DFT results

1.3×10²¹ cm⁻³ Ga-doped SiC (polytype 4H, P63mc, C-site dopant fraction 2.78%), charge-neutral periodic doping, hexagonal site bonded to 4 silicon atoms, cell fixed to the undoped r2SCAN lattice, dopant site symmetry 3m, no spin-orbit interaction by TASK on r²SCAN geometries (remark: not checked against measurements; another form is close in energy, and other methods may prefer it; the valence band edge is ill-defined) => dopant-induced shift ΔE of the lowest-lying sublevel of the majority-spin valence-band edge -0.197 eV, share of the majority-spin VBM spectral weight carried by the lowest split level 75 %, dopant-induced shift ΔE of the second-lowest sublevel of the majority-spin valence-band edge 1.369 eV, majority-spin spectral weight of the second-lowest level of the split valence band edge 19 %
2H-MoSe2 (P63/mmc) with 6.25% of the Se atoms replaced by N (2.0×10²¹ cm⁻³), neutral dopants periodically arranged in the layered bulk, cell fixed to the undoped r2SCAN+rVV10 one, spin-orbit interaction omitted by r²SCAN on r²SCAN+rVV10 geometries (remark: not checked against measurements; its carriers are neither clearly free nor bound; the valence band edge is ill-defined) => doping-induced shift of the lowest sublevel of the split valence band edge -0.366 eV, spectral weight carried by the lowest component of the split valence band maximum 56 %, doping-induced shift of the second-lowest sublevel of the split valence band edge 1.043 eV, second-lowest-sublevel spectral weight of the split valence band edge Ev 32 %
Si-substituted In2O3 (Ia-3, 3.12% of In atoms replaced, dopant density 9.5×10²⁰ cm⁻³), ordered array of neutral impurities, 6 nearest-neighbor O, pure host's r2SCAN lattice, local symmetry -3, spin-orbit coupling neglected by HSE06 on r²SCAN geometries (remark: not checked against measurements; another form is close in energy, and other methods may prefer it) => doping-induced shift of the lowest sublevel of the split valence band edge -0.301 eV, spectral weight carried by the lowest component of the split valence band maximum 7 %, doping-induced shift of the second-lowest sublevel of the split valence band edge 0.032 eV, second-lowest-sublevel spectral weight of the split valence band edge Ev 82 %
SiGe:Tl (F-43m, [Tl] = 1.5×10²¹ cm⁻³, 6.25% of the Ge sublattice), periodically doped ordered alloy, neutral impurities, r2SCAN cell parameters from before doping, excluding SOC by HSE06 on r²SCAN geometries (remark: not checked against measurements) => doping-induced shift of the lowest sublevel of the split valence band edge -0.977 eV, spectral weight carried by the lowest component of the split valence band maximum 12 %, doping-induced shift of the second-lowest sublevel of the split valence band edge 0.311 eV, second-lowest-sublevel spectral weight of the split valence band edge Ev 86 %
3C polytype of SiC (F-43m) in which boron substitutes for 1.56% of the carbon atoms (7.6×10²⁰ dopants per cm³), periodic charge-neutral doping, pristine r2SCAN lattice constants, SOC not included by r2SCAN meta-GGA (remark: not checked against measurements; its carriers are neither clearly free nor bound; the valence band edge is ill-defined) => ΔE on doping, lowest split VBM level (minority spin) -0.185 eV, spectral weight of the lowest-lying minority-spin level derived from the valence-band edge 49 %, shift due to doping of the second-lowest minority-spin level arising from the splitting of the valence band maximum (VBM) 0.318 eV, host VBM character of the second-lowest VBM-derived minority-spin level 50 %
3C-SiC (F-43m) with Al on 3.7% of the Si sites (1.8×10²¹ cm⁻³), periodic array of neutral dopants, at the undoped r2SCAN lattice, no spin-orbit coupling by LAK on r²SCAN geometries (remark: not checked against measurements) => doping-induced shift of the lowest sublevel of the split valence band edge -0.440 eV, spectral weight carried by the lowest component of the split valence band maximum 12 %, doping-induced shift of the second-lowest sublevel of the split valence band edge 0.136 eV, second-lowest-sublevel spectral weight of the split valence band edge Ev 87 %
Ta-doped InGaZnO4 (R3m, 25% of Zn sites substituted, 3.1×10²¹ cm⁻³), Ga and Zn ordered into separate layers, periodic C1h impurity centers in the neutral charge state, lattice vectors from r2SCAN before doping, SOC off by LAK on r²SCAN geometries (remark: not checked against measurements; another form is close in energy, and other methods may prefer it; the valence band edge is ill-defined) => dopant-induced shift ΔE of the lowest-lying sublevel of the majority-spin valence-band edge -1.217 eV, share of the majority-spin VBM spectral weight carried by the lowest split level 10 %, dopant-induced shift ΔE of the second-lowest sublevel of the majority-spin valence-band edge -1.030 eV, majority-spin spectral weight of the second-lowest level of the split valence band edge 7 %, shift on doping of the third-lowest level into which the valence band edge splits (majority spin) -0.521 eV, spectral weight of the third-lowest level into which the valence band edge splits (majority spin) 29 %
3C-SiC (F-43m) containing 1.8×10²¹ cm⁻³ of substitutional Sn_C (3.7% of the C sublattice), periodic charge-neutral doping, pristine r2SCAN lattice constants, SOC not included by TASK on r²SCAN geometries (remark: not checked against measurements; the valence band edge is ill-defined) => doping-induced shift of the lowest sublevel of the split valence band edge -0.288 eV, spectral weight carried by the lowest component of the split valence band maximum 74 %, doping-induced shift of the second-lowest sublevel of the split valence band edge 1.584 eV, second-lowest-sublevel spectral weight of the split valence band edge Ev 19 %
2H-MoSe2 (P63/mmc) with N on 1.56% of the Se sites (5.0×10²⁰ cm⁻³), bulk layered crystal, periodic array of neutral dopants, at the undoped r2SCAN+rVV10 lattice, no spin-orbit coupling by LAK on r²SCAN+rVV10 geometries (remark: not checked against measurements; its carriers are neither clearly free nor bound; the valence band edge is ill-defined) => ΔE on doping, lowest split VBM level (minority spin) -0.355 eV, spectral weight of the lowest-lying minority-spin level derived from the valence-band edge 32 %, shift due to doping of the second-lowest minority-spin level arising from the splitting of the valence band maximum (VBM) 0.257 eV, host VBM character of the second-lowest VBM-derived minority-spin level 65 %
3C-SiC (F-43m) containing 1.8×10²¹ cm⁻³ of substitutional In_C (3.7% of the C sublattice), periodic charge-neutral doping, pristine r2SCAN lattice constants, SOC not included by LAK on r²SCAN geometries (remark: not checked against measurements) => dopant-induced shift ΔE of the lowest-lying sublevel of the majority-spin valence-band edge -0.261 eV, share of the majority-spin VBM spectral weight carried by the lowest split level 79 %, dopant-induced shift ΔE of the second-lowest sublevel of the majority-spin valence-band edge 2.061 eV, majority-spin spectral weight of the second-lowest level of the split valence band edge 11 %
3C polytype of SiC (F-43m) in which boron substitutes for 0.926% of the carbon atoms (4.5×10²⁰ dopants per cm³), periodic charge-neutral doping, pristine r2SCAN lattice constants, SOC not included by LAK on r²SCAN geometries (remark: not checked against measurements; its carriers are neither clearly free nor bound; the valence band edge is ill-defined) => ΔE on doping, lowest split VBM level (minority spin) -0.128 eV, spectral weight of the lowest-lying minority-spin level derived from the valence-band edge 50 %, shift due to doping of the second-lowest minority-spin level arising from the splitting of the valence band maximum (VBM) 0.235 eV, host VBM character of the second-lowest VBM-derived minority-spin level 48 %
3C-SiC (F-43m) containing 1.8×10²¹ cm⁻³ of substitutional Sb_C (3.7% of the C sublattice), periodic charge-neutral doping, pristine r2SCAN lattice constants, SOC not included by TASK on r²SCAN geometries (remark: not checked against measurements; the valence band edge is ill-defined) => doping-induced shift of the lowest sublevel of the split valence band edge -0.344 eV, spectral weight carried by the lowest component of the split valence band maximum 59 %, doping-induced shift of the second-lowest sublevel of the split valence band edge 0.784 eV, second-lowest-sublevel spectral weight of the split valence band edge Ev 36 %